Simulation summary

Formula, Theory, Remark, Result
tetragonal InGaAs2(112) [zincblende (110)]/cubic indium antimonide (110), r2SCAN+rVV10, -, work of separation 0.620 J m⁻²; shortest nearest-neighbour distance across the interface 2.64 Å; potential step due to the interface dipole 0.267 eV
hexagonal nickel arsenide (10-10)/cubic yttrium nitride (100), r2SCAN+rVV10, this method failed a lab check: work of separation, work of separation 1.25 J m⁻²